DFT-HSE06 gives a neutral native Sc interstitial (Sc_i) in ScHf2Ga9 [P4/mmm] (cell size N_atoms = 48) an average DOS within approximately ±0.4 eV of the Fermi level of 0.303 states/eV per atom.
r2SCAN+SOC gives SrAu3Ag2 [P6/mmm] an average DOS within approximately ±0.4 eV of the Fermi level of 0.373 states/eV per atom.
N12 gives substitutional Sc on the Al site (Sc_Al) in NiAl2O4 [I41/amd] (1 in every 8 substituted) an average DOS within approximately ±0.4 eV of the Fermi level of 0.329 states/eV per atom, a spin polarisation in the vicinity of the Fermi level of -99.10 %, a net magnetic moment of the simulation cell (spin only) of 8 μ_B and a largest local spin magnetic moment μ_spin of 1.532 μ_B.
AM05 predicts that Zr substituting for Ti (13-fold site) in Ti4MnAu3 [P4/mmm] (25% Zr) has an average DOS within approximately ±0.4 eV of the Fermi level of 1.076 states/eV per atom, a net magnetic moment of the simulation cell (spin only) of 0.098 μ_B and a largest local spin magnetic moment μ_spin of 0.187 μ_B.
DFT-PBEsol predicts that a neutral Li vacancy in LiBa2PtO6 [Fm-3m] (40-atom cell) has an average DOS within approximately ±0.4 eV of the Fermi level of 0.729 states/eV per atom.
DFT-PBEsol gives Ta substituting for Y in Y2IrPt3Al4 [P-4m2] (1 in 8) an average DOS within approximately ±0.4 eV of the Fermi level of 0.546 states/eV per atom.
vdW-DF3-opt1 gives substitutional Cd on the Ga site (Cd_Ga) in Y3NiIn2Ga3 [P31m] (1 in every 9 substituted) an average DOS within approximately ±0.4 eV of the Fermi level of 0.425 states/eV per atom.
r2SCAN+SOC gives substitutional Ir on the Cu site (Ir_Cu) in Cu2Al3 [P-3m1] (1 in every 12 substituted) an average DOS within approximately ±0.4 eV of the Fermi level of 0.243 states/eV per atom.
optB86b-vdW predicts that Pt substituting for Al (next to 2 Co and 6 Ru) in Ru2CoAl3 [Fmmm] (1 in 12) has an average DOS within approximately ±0.4 eV of the Fermi level of 0.633 states/eV per atom.
r2SCAN+SOC predicts that substitutional Zn on the Cu site (Zn_Cu) in La2Cu2O5 [Pbam] (1 in every 8 substituted) has an average DOS within approximately ±0.4 eV of the Fermi level of 0.226 states/eV per atom.
mBEEF gives W substituting for Ti (site 1 of 3) in Ti5C3Si2 [R-3m] (1 in 20) an average DOS within approximately ±0.4 eV of the Fermi level of 0.349 states/eV per atom.
DFT-PBEsol predicts that a neutral Sb vacancy (5-fold site) in Ti2ZnSb3 [P-4m2] (24-atom cell) has an average DOS within approximately ±0.4 eV of the Fermi level of 0.736 states/eV per atom.
DFT-HSE06 gives FeCoPt6Cu8 [P-1] an average DOS within approximately ±0.4 eV of the Fermi level of 0.251 states/eV per atom, a spin polarisation in the vicinity of the Fermi level of -3.77 % and a largest local spin magnetic moment μ_spin of 3.458 μ_B.
HISS predicts that Hf2Ir [Fd-3m] has an average DOS within approximately ±0.4 eV of the Fermi level of 0.644 states/eV per atom.
DFT-HSE06 gives C substituting for N (next to 3 Nb and 3 Ta) in TaNbVN3 [P3m1] (8.33% C) an average DOS within approximately ±0.4 eV of the Fermi level of 0.203 states/eV per atom.
DFT-PBEsol predicts that neutral antisite Ni on the Fe sublattice (Ni_Fe) (site 1 of 2) in Fe3PtNi12 [Pmmm] (cell size N_atoms = 32) has an average DOS within approximately ±0.4 eV of the Fermi level of 1.093 states/eV per atom, a spin polarisation in the vicinity of the Fermi level of -53.74 %, a net magnetic moment of the simulation cell (spin only) of 30.36 μ_B and a largest local spin magnetic moment μ_spin of 2.868 μ_B.